* dissociative electron attachment to gas-phase PbOCl2 yielding PbOCl⁻ + Cl: ωB97M-V//ωB97X-D3(BJ) (remark: not checked against measurements) 0 K thermochemical threshold energy -1.42 eV
* gas-phase dissociative ionization e⁻ + AlMe2(SiH3) → AlMe2 + SiH3⁺ + 2 e⁻: ωB97M-V//ωB97X-D3(BJ) (remark: not checked against measurements) 0 K thermochemical threshold energy 11.05 eV
* the gas-phase dissociative ionization e⁻ + PH2F → PH2 + F⁺ + 2 e⁻: B2GP-PLYP-D3(BJ)//ωB97X-D3(BJ) (remark: not checked against measurements) 0 K thermochemical threshold energy 22.03 eV
* dissociative electron attachment to gas-phase HfHF2 yielding HfF2⁻ + H: CCSD(T)//ωB97X-D3(BJ) (remark: not checked against measurements) 0 K thermochemical threshold energy 2.03 eV
* gas-phase dissociative ionization e⁻ + AlCl(NHtBu) → Al(NHtBu)⁺ + Cl + 2 e⁻: CCSD(T)//ωB97X-D3(BJ) (remark: not checked against measurements) 0 K thermochemical threshold energy 11.19 eV
* process SnOCl2(g) + e⁻ → SnOCl⁺(g, rearranged) + Cl(g) + 2e⁻: ωB97M-V//ωB97X-D3(BJ) (remark: not checked against measurements) 0 K thermochemical threshold energy 11.38 eV
* gas-phase dissociative electron attachment e⁻ + PtHMe3 → PtMe3 + H⁻: B2GP-PLYP-D3(BJ)//ωB97X-D3(BJ) (remark: not checked against measurements) 0 K thermochemical threshold energy 1.80 eV
* formation of the HOB(OH)B(O)OH⁺/H⁻ ion pair (cation rearranged) in electron collisions with free B2(OH)4 molecules, parent molecule: tetrahydroxydiboron: PBE0-D3(BJ)//ωB97X-D3(BJ) (remark: not checked against measurements) 0 K thermochemical threshold energy 8.86 eV
* electron-induced dipolar dissociation of gaseous SbI2 into I⁻ and SbI⁺: ωB97M-V//ωB97X-D3(BJ) (remark: not checked against measurements) 0 K thermochemical threshold energy 7.03 eV
* dissociative (e,2e) reaction of gas-phase CClBrI leading to neutral CClI and the Br⁺ ion: r2SCAN-D4//ωB97X-D3(BJ) (remark: not checked against measurements) 0 K thermochemical threshold energy 14.33 eV
* dissociative electron attachment to gas-phase CrS2 yielding CrS⁻ + S: B2GP-PLYP-D3(BJ)//ωB97X-D3(BJ) (remark: not checked against measurements; an electronic state is unsure) 0 K thermochemical threshold energy 1.07 eV
* gas-phase dissociative ionization e⁻ + SiPh(OMe) → SiPh⁺ + OCH3 + 2 e⁻: PBE0-D3(BJ)//ωB97X-D3(BJ) (remark: not checked against measurements) 0 K thermochemical threshold energy 11.04 eV
* gas-phase dissociative ionization e⁻ + AlMe(tBu) → Al(tBu) + CH3⁺ + 2 e⁻: CCSD(T)//ωB97X-D3(BJ) (remark: not checked against measurements) 0 K thermochemical threshold energy 11.67 eV
* gas-phase dissociative electron attachment e⁻ + RhCp(thf) → Rh(thf)⁻ (as loosely held pieces) + Cp, thf: tetrahydrofuran: PBE0-D3(BJ)//ωB97X-D3(BJ) (remark: not checked against measurements) 0 K thermochemical threshold energy 2.59 eV
* gas-phase negative ion formation via e⁻ + ReOCl3 → ReOCl2 + Cl⁻: PBE0-D3(BJ)//ωB97X-D3(BJ) (remark: not checked against measurements) 0 K thermochemical threshold energy -0.30 eV
* electron-induced dipolar dissociation of gaseous PtOCl2 into O⁻ and PtCl2⁺: ωB97M-V//ωB97X-D3(BJ) (remark: not checked against measurements; a ground state's spin is unsure) 0 K thermochemical threshold energy 11.44 eV